Calculated properties

alpha-quartz SiO2, interstitial F, charge 0, spin 1/2, about C1 symmetry, nucleus: O with 2 Si at 1.61 to 1.62 Å, 2.21 Å from the atom with the most spin
functional: r²SCAN on HSE06 geometries
remark: in a test radical the isotropic part was over 25% off the all-electron value
¹⁷O hyperfine coupling (Axx + Ayy + Azz)/3: -79.6 MHz
oxygen-17 anisotropic hyperfine constant b, defined by A∥ = a + 2b: -27.4 MHz

monoclinic HfO2 [P21/c], Si on Hf's site next to a vacancy of Hf, charge -3, spin 1/2, about C1 symmetry, nucleus: O with 4 Hf at 2.13 to 2.24 Å, 2.75 Å from the atom with the most spin
functional: PBEsol on HSE06 geometries
¹⁷O hyperfine coupling (Axx + Ayy + Azz)/3: -1.93 MHz
oxygen-17 anisotropic hyperfine constant b, defined by A∥ = a + 2b: -3.65 MHz
¹⁷O quadrupole coupling constant: -0.56 MHz
Voronoi spin population of the atom: 0.021 electrons